Simulation summary

r2SCAN gives orthorhombic ThPtZn (space group Pnma) a net magnetic moment μ of 0.00 μB per atom.

r2SCAN+rVV10 gives BaAgP (space group P4/nmm) a net magnetic moment μ of 0.00 μB per atom.

r2SCAN gives trigonal Cs3As5O9 (space group P31m) a net magnetic moment μ of 0.00 μB per atom.

r2SCAN+rVV10 gives orthorhombic CsPb2Cl5 (space group Cmmm) a net magnetic moment μ of 0.00 μB per atom.

r2SCAN gives CeCo2Si2 (space group I4/mmm) a net magnetic moment μ of 0.08 μB per atom.

r2SCAN predicts that scheelite-type ErVO4 (remark: 4f moments left out) has a net magnetic moment μ of 0.00 μB per atom.

r2SCAN+rVV10 gives Cs2AgRhCl6 (space group Fm-3m) a net magnetic moment μ of 0.00 μB per atom.

r2SCAN predicts that trigonal PdAgSn2 (space group P-3m1) has a net magnetic moment μ of 0.00 μB per atom.

r2SCAN gives triclinic Mg2V2O7 (space group P-1) a net magnetic moment μ of 0.00 μB per atom.

r2SCAN gives MgPtAl (space group Pnma) a net magnetic moment μ of 0.00 μB per atom.

optB86b-vdW gives trigonal PtTe2 (space group P-3m1) a net magnetic moment μ of 0.00 μB per atom.

r2SCAN+rVV10 predicts that orthorhombic LiPaO3 (space group Cmcm) has a net magnetic moment μ of 0.00 μB per atom.

r2SCAN+rVV10 gives NiSe2 (space group P-1) a net magnetic moment μ of 0.00 μB per atom.

r2SCAN+rVV10 predicts that hexagonal Ti6Sn5 (remark: the magnetic order is undecided) has a net magnetic moment μ of 0.00 μB per atom.

r2SCAN gives trigonal BiCuMnO6 (space group P312) a net magnetic moment μ of 0.11 μB per atom.

r2SCAN predicts that rhombohedral Mg2Rh3Ir3C (space group R3m) has a net magnetic moment μ of 0.00 μB per atom.